DFT results

- monoclinic BiPTa2O4S4 (space group Cm): DFT-PBE enthalpy of formation -1.40 eV per atom
- orthorhombic RuPdPtNi (space group Pmmm): vdW-DF-cx enthalpy of formation 0.13 eV per atom